Compound, Symmetry, System, Functional, Remark, Substitution energy E_sub [eV]
Zr4GaSb, "P4/mcc, no. 124", "Hg on the Ga site, 1 in 4", HSE06 hybrid DFT, doubtful: it includes the strain energy of another functional's geometry, 1.48